Task: estimate the HSE06+rVV10 on r²SCAN+rVV10 geometries result for individual Au atom on a free-standing 1H-MoSe2 membrane with a hole of one Mo atom and the six Se atoms bonded to it (remark: the same calculation in r2SCAN+rVV10 missed its lab check; the empty opening is metastable).
Answer: binding energy (at its deepest site, against the free atom, positive if bound) 4.76 eV and energy relative to an adatom on the pristine sheet (at its deepest site) -3.87 eV

Q: What does transition-state theory on ωB97M-V//r²SCAN+rVV10 give for methylsilane adsorbed on Si(100)-(2×1), with one H on each dimer atom (1.18 nm² cell) (remark: not checked against measurements)?
A: The log10 of the rate constant of molecular desorption in s⁻¹ (150 °C) is 12.4 and the log10 of the rate constant of molecular desorption in s⁻¹ (250 °C) is 12.9.

Task: estimate the PBE0-D3(BJ)//ωB97X-D3(BJ) result for dissociative electron capture by gaseous TaF3Cl to give TaF3⁻ and atomic chlorine (remark: not checked against measurements).
Answer: thermochemical threshold energy at 0 K 3.50 eV

Task: estimate the LDA result for ZrO2:La,Nb (6.25 and 6.25 cat%, respectively) in the monoclinic P21/c phase (epitaxially strained to the (001) plane of the polar phase at 0% biaxial strain, in its own lowest-energy orientation, single Zr28La2Nb2O64 SQS) (remark: not checked against measurements).
Answer: shortest edge of the pseudocubic cell 5.052 Å, middle edge of the pseudocubic cell 5.231 Å and longest edge of the pseudocubic cell 5.247 Å

Task: estimate the RPBE on r²SCAN geometries result for Co diffusion via vacancies in intermetallic RuAl in Pm-3m (substitutional on the Al site, paired with V_Al) (remark: not checked against measurements; an upper bound; activation energies built on it missed their lab check).
Answer: migration barrier (in all three dimensions) 2.96 eV and top of the highest hop in which the guest moves (above the lowest guest-vacancy pair) 1.41 eV

Q: What does PBEsol on r²SCAN+rVV10 geometries give for a shorted capacitor of wurtzite Al0.75Y0.25N (0001) between N-ended NbN(111) electrodes (8 cation planes thick, ordered alloy with zigzag chains of the rarer cation, rock-salt NbN strained to fit the film, abrupt single-domain model) (remark: the same calculation in r2SCAN+rVV10 missed its lab check; the electrode is strained by up to 7.4%; an electrode reconstructed; includes any change in the interface's bonding)?
A: The change in the electron barrier on polarization switching (pointing away from the electrode minus toward it) is 0.29 eV.

Q: What does transition-state theory on optB88-vdW//r²SCAN+rVV10 give for the reaction O-H* + Mo(NMe2)4 → O-Mo(NMe2)3* + HNMe2 (Mo(NMe2)4 = tetrakis(dimethylamido)molybdenum) at a full inhibitor layer of aniline (bound by aniline + OH* → C6H6N* + H2O; 4.5 per nm²) on amorphous Al2O3 with 7.2 OH per nm² (1.11 nm² cell, gas at 10 Pa) (remark: not checked against measurements; from a constrained structure, not a true saddle; its electronic state is in doubt; one patch of a glass that a learned potential made; other bonds change too; the slab has a lower form; with estimated vibrations)?
A: The log10 of the rate constant of the reaction from the adsorbed state in s⁻¹ (250 °C) is -99.9.

Q: What does detailed balance with unit sticking on r²SCAN+rVV10//rev-vdW-DF2 give for CH2NH adsorbed on the Si-terminated (10-11) surface of hexagonal MoSi2 (remark: the same calculation in rev-vdW-DF2 missed its lab check on binding energies)?
A: The log10 of the desorption rate constant in s⁻¹ (200 °C) is -6.2, the log10 of the desorption rate constant in s⁻¹ (300 °C) is -2.0 and the log10 of the desorption rate constant in s⁻¹ (400 °C) is 0.9.

Q: What does PBE0-D3(BJ)//ωB97X-D3(BJ) give for the gas-phase dissociation TaCl2(OMe) → TaCl(OMe) + Cl (remark: not checked against measurements; a ground state's spin is unsure)?
A: The bond dissociation energy at 0 K is 4.75 eV.

Task: estimate the HISS result for an O vacancy holding two H in amorphous Ga-Zn oxide (Ga:Zn = 1:1) (remark: a learned potential made the glass; not checked against measurements).
Answer: standard deviation over sites of the lowest single-hop barrier (charge 0, H moves among the metals) 0.66 eV, standard deviation over sites of the lowest single-hop barrier (charge 0, from two H on metals to H2) 0.36 eV and standard deviation over sites of the lowest single-hop barrier (charge 0, from two H on metals to one H on metal and a hydroxyl) 0.25 eV

Q: What does transition-state theory on optB88-vdW//r²SCAN+rVV10 give for (benzene)(1,3-cyclohexadiene)ruthenium adsorbed on TiN (100), bare (1.16 nm² surface unit cell, gas-phase pressure of 10 Pa) (remark: not checked against measurements; the adsorbed molecule has a nearly broken bond)?
A: The log10 of the equilibrium fractional coverage by the intact molecule, ignoring reactions (250 °C) is -3.8.

Task: estimate the CCSD(T)//PBE0-D3(BJ) result for the gas-phase reaction CH2CHCHCCH2 → CH2CCHCCH + H2 (remark: not checked against measurements).
Answer: reaction enthalpy at 298 K 183.3 kJ/mol

Task: estimate the B2GP-PLYP-D3(BJ)//ωB97X-D3(BJ) result for the gas-phase dissociative electron attachment e⁻ + Zr(OtBu) → Zr + OtBu⁻ (remark: not checked against measurements; spin-contaminated; an atom's spin-orbit lowering may be too small).
Answer: thermochemical threshold energy at 0 K 3.18 eV

Task: estimate the PBEsol result for Mo in Im-3m ((123)[-1-11] shear loading, all other σij = 0).
Answer: true shear stress (at 1.4% shear strain) 1.97 GPa, true shear stress (at 3.5% shear strain) 4.85 GPa, true shear stress (at 7% shear strain) 9.17 GPa, true shear stress (at 10.5% shear strain) 12.9 GPa, true shear stress (at 14% shear strain) 15.3 GPa and true shear stress (at 17.5% shear strain) 16.3 GPa

Q: What does r²SCAN with HSE06 band edges give for interstitial Fe in HfZrO4 in P-1 (an ordered alloy, with the pure elements as reservoirs) (remark: a lower state may be missing; not checked against measurements)?
A: The formation energy with Fermi level in mid gap is 1.83 eV and the most stable charge with Fermi level in mid gap is 2 e.

Q: What does optB88-vdW//r²SCAN+rVV10 give for HfCl4 adsorbed on a full inhibitor layer of trichloro(propyl)silane (bound by Si(nPr)Cl3 → SiC3H7* + 3 Cl*; 1.3 per nm²), less one molecule per cell, on clean W(110) (1.48 nm² periodic slab model) (remark: not checked against measurements)?
A: The molecular adsorption energy (negative if bound) is -2.75 eV.

Task: estimate the B2GP-PLYP-D3(BJ)//ωB97X-D3(BJ) result for the electron-impact fragmentation of MnH2 gas into the cation MnH⁺ and the atomic anion H⁻ (remark: not checked against measurements).
Answer: thermochemical threshold energy at 0 K 9.39 eV

Task: estimate the PBE0-D3(BJ) result for gaseous BCl2I.
Answer: dipole moment 0.11 D, HOMO energy -7.91 eV, calculated HOMO-LUMO gap 5.86 eV, zero-point energy 17.8 kJ/mol, standard entropy at 298 K 319 J/(mol K) and harmonic wavenumber of the strongest infrared band 845 cm-1

Task: estimate the r²SCAN + spin-orbit coupling + Boltzmann transport with a constant mean free path result for β′-AgMg (after r2SCAN structural relaxation) (remark: the same calculation in r2SCAN missed its lab check).
Answer: ordinary weak-field Hall coefficient at 295 K (negative if electron-like) 0.538 ×10⁻¹⁰ m³/C

Q: What does LAK on r²SCAN geometries give for an O atom (bonded to 3 In and 1 Ga; 3.71 Å from the defect) at interstitial H (charge +1; as a hydroxyl; nearest metals In at 2.5 Å, Ga at 2.5 Å, In at 2.6 Å, Ga at 3.0 Å and Ga at 3.0 Å) in amorphous phase of In-Ga-Zn-O with 1:2:1 cation stoichiometry (remark: such values missed their lab check; a learned potential made the glass; includes a lasting rearrangement of the glass)?
A: The quadrupole coupling C_Q of ¹⁷O is -1.99 MHz.

Q: What does r²SCAN give for an O atom (neighbours Ga at 1.90 Å (which has 4 O), In at 2.04 Å (4 O), In at 2.21 Å (6 O), In at 2.48 Å (6 O); 3.36 Å from the defect) at an O vacancy (charge +1; the missing O was bonded to 3 In and 1 Ga; nearest metals In at 1.9 Å, In at 2.1 Å, Ga at 2.2 Å, In at 2.7 Å and Ga at 3.3 Å) in amorphous InGaO_x (In/Ga = 2/1) (remark: not checked against measurements; a learned potential made the glass; this form is never the stable one in HSE06)?
A: The isotropic ¹⁷O hyperfine coupling is -44.7 MHz, the principal ¹⁷O hyperfine value (smallest in size) is -34.8 MHz, the principal ¹⁷O hyperfine value (middle in size) is -34.8 MHz and the principal ¹⁷O hyperfine value (largest in size) is -64.4 MHz.

Task: estimate the r²SCAN-D4//ωB97X-D3(BJ) result for the gas-phase dissociative electron attachment e⁻ + TiCl2(NMe2)2 → TiCl2(NMe2)⁻ + NMe2 (remark: not checked against measurements).
Answer: thermochemical threshold energy at 0 K 2.21 eV

Q: What does HSE06 ΔSCF on r²SCAN geometries give for a Zn atom (neighbours O at 1.88, 1.95, 2.01 and 2.28 Å; nearest metal Ga at 2.87 Å; 2.53 Å from the defect) at an O vacancy (charge +2; the missing O was bonded to 2 In, 1 Ga and 1 Zn; nearest metals Zn at 2.5 Å, In at 2.8 Å, Ga at 2.8 Å, In at 3.3 Å and In at 3.5 Å) in amorphous phase of In-Ga-Zn-O with 3:2:1 cation stoichiometry (remark: not checked against measurements; a learned potential made the glass; includes a lasting rearrangement of the glass; without the cell's charged background, about 0.2 eV higher per unit of positive charge)?
A: The core-level Zn 2p binding-energy shift (relative to its element's mean in the defect-free film) is 0.85 eV.

Task: estimate the LDA result for 1L-GeSe in the SnS-type phase (relaxed from an initially polar configuration at a biaxial strain of +4%) (remark: not checked against measurements).
Answer: lattice constant along the armchair axis 4.187 Å, lattice constant along the zigzag axis 4.069 Å, thickness between its outer atomic planes 2.53 Å, polar displacement of the metals along the armchair axis 0.364 Å, in-plane 2D polarization 328 pC/m and effective charge of a metal atom over its polar displacement 4.8 e